Simulation summary

BaAg2Sn2 [C2/m]; r²SCAN; interband ε2 at 0.5 eV 17; interband ε2 at 0.75 eV 10; interband ε2 at 1 eV 10; interband ε2 at 1.25 eV 8.1; interband ε2 at 1.5 eV 7.9; interband ε2 at 2 eV 13
SrTaO3 [P4/mbm]; r²SCAN; interband ε2 at 0.5 eV 0.85; interband ε2 at 0.75 eV 0.27; interband ε2 at 1 eV 0.11; interband ε2 at 1.25 eV 0.06; interband ε2 at 1.5 eV 0.04; interband ε2 at 2 eV 0.15
Ir4TaMg3 [P4/mmm]; r²SCAN; interband ε2 at 0.5 eV 21; interband ε2 at 0.75 eV 14; interband ε2 at 1 eV 19; interband ε2 at 1.25 eV 22; interband ε2 at 1.5 eV 22; interband ε2 at 2 eV 21
YCo2SiB [I4mm]; r²SCAN; interband ε2 at 0.5 eV 31; interband ε2 at 0.75 eV 22; interband ε2 at 1 eV 22; interband ε2 at 1.25 eV 22; interband ε2 at 1.5 eV 18; interband ε2 at 2 eV 17
Zn5Ag2La [Immm]; r²SCAN; interband ε2 at 0.5 eV 74; interband ε2 at 0.75 eV 53; interband ε2 at 1 eV 42; interband ε2 at 1.25 eV 33; interband ε2 at 1.5 eV 29; interband ε2 at 2 eV 16
CoMn3 [I4/mmm]; r²SCAN; interband ε2 at 3 eV 20; interband ε2 at 5 eV 7.0
Al2Pd2Ti3 [R-3m]; r²SCAN; interband ε2 at 3 eV 15; interband ε2 at 5 eV 8.2
Ni2BeSi2 [P-3m1]; r²SCAN; interband ε2 at 3 eV 16; interband ε2 at 5 eV 9.6
PtTaS5 [Cmcm]; r²SCAN+rVV10; interband ε2 at 0.5 eV 7.5; interband ε2 at 0.75 eV 19; interband ε2 at 1 eV 16; interband ε2 at 1.25 eV 14; interband ε2 at 1.5 eV 13; interband ε2 at 2 eV 7.6
Sc2Pt2Ga3Ge [Cm]; r²SCAN; interband ε2 at 3 eV 16; interband ε2 at 5 eV 9.5
SrAgGaSn2 [I-4m2]; r²SCAN; interband ε2 at 0.5 eV 71; interband ε2 at 0.75 eV 32; interband ε2 at 1 eV 19; interband ε2 at 1.25 eV 21; interband ε2 at 1.5 eV 26; interband ε2 at 2 eV 23
GaCuV4C2 [P-6m2]; r²SCAN; interband ε2 at 3 eV 14; interband ε2 at 5 eV 12
Hg3Sr [P6_3/mmc]; r²SCAN; interband ε2 at 3 eV 7.6; interband ε2 at 5 eV 3.4
Ru7Mo [P-6m2]; r²SCAN; interband ε2 at 3 eV 34; interband ε2 at 5 eV 10
ZnPtRhHf [F-43m]; r²SCAN; interband ε2 at 3 eV 13; interband ε2 at 5 eV 12
Ag2CuPd6 [C2/m]; r²SCAN; interband ε2 at 0.5 eV 76; interband ε2 at 0.75 eV 67; interband ε2 at 1 eV 49; interband ε2 at 1.25 eV 35; interband ε2 at 1.5 eV 28; interband ε2 at 2 eV 18
Au7Pt5Ba [Imm2]; r²SCAN; interband ε2 at 3 eV 11; interband ε2 at 5 eV 6.0
InPt9Sb2 [P4/mmm]; r²SCAN; interband ε2 at 3 eV 22; interband ε2 at 5 eV 8.5
Co2Y3Si7 [Cmmm]; r²SCAN; interband ε2 at 3 eV 18; interband ε2 at 5 eV 10
Sr3Cu2In9 [Immm]; r²SCAN; interband ε2 at 3 eV 13; interband ε2 at 5 eV 4.4
RhInGa [P-62m]; r²SCAN; interband ε2 at 0.5 eV 74; interband ε2 at 0.75 eV 48; interband ε2 at 1 eV 43; interband ε2 at 1.25 eV 36; interband ε2 at 1.5 eV 32; interband ε2 at 2 eV 17
HfPtAu2 [Pmmn]; r²SCAN; interband ε2 at 3 eV 19; interband ε2 at 5 eV 12
FeMn [P4/mmm]; r²SCAN; interband ε2 at 0.5 eV 23; interband ε2 at 0.75 eV 30; interband ε2 at 1 eV 30; interband ε2 at 1.25 eV 28; interband ε2 at 1.5 eV 28; interband ε2 at 2 eV 29
HfZrP [Pnma]; r²SCAN; interband ε2 at 3 eV 13; interband ε2 at 5 eV 9.6
Ga4CuPt3Ba2 [P-4m2]; r²SCAN; interband ε2 at 3 eV 8.0; interband ε2 at 5 eV 6.5
Zn3Ir2Ca4 [C2/m]; r²SCAN; interband ε2 at 3 eV 7.9; interband ε2 at 5 eV 4.3
Ir3RhV2 [Cmmm]; r²SCAN; interband ε2 at 3 eV 29; interband ε2 at 5 eV 9.0
Al3PdRhNiHf3 [P-6]; r²SCAN; interband ε2 at 3 eV 15; interband ε2 at 5 eV 8.8
Cu9Sc2Ca [R-3m]; r²SCAN; interband ε2 at 3 eV 8.3; interband ε2 at 5 eV 5.3
PdTlTe [C2/m]; r²SCAN+rVV10; interband ε2 at 3 eV 12; interband ε2 at 5 eV 5.9
BiGaPd4 [Pmna]; r²SCAN; interband ε2 at 3 eV 11; interband ε2 at 5 eV 7.0
ZnAgTi [P4/nmm]; r²SCAN; interband ε2 at 0.5 eV 75; interband ε2 at 0.75 eV 57; interband ε2 at 1 eV 57; interband ε2 at 1.25 eV 44; interband ε2 at 1.5 eV 34; interband ε2 at 2 eV 22